Computed values

| formula | system | functional | remark | electronic energy of the pre-reaction complex with respect to the separated reactants [kJ mol⁻¹] | Eel(TS1) − Eel(separated reactants) for Ge–F bond formation with H transfer [kJ mol⁻¹] | electronic energy of adduct IM1 with respect to the separated reactants [kJ mol⁻¹] | electronic energy of the second transition state relative to the separated reactants (Ge-F forms and H transfer) [kJ/mol] | electronic energy of the addition intermediate Int2 relative to the separated-reactant asymptote [kJ mol⁻¹] | electronic energy of the germanium–silicon bond cleavage transition state (TS3) referenced to the infinitely separated reactants [kJ mol⁻¹] |
|---|---|---|---|---|---|---|---|---|---|
| the aqueous cleavage of the Ge-Si bond of Ge(OH)2F-SiH3 (a cluster model of SiGe) by HF2⁻ | 3 further explicit waters, etchant at 1 mol/L, associative path | ωB97M-V/SMD//B3LYP-D4 | this method missed its lab check | -49.8 | -37.4 | -60.3 | -12.3 | -49.4 | 89.7 |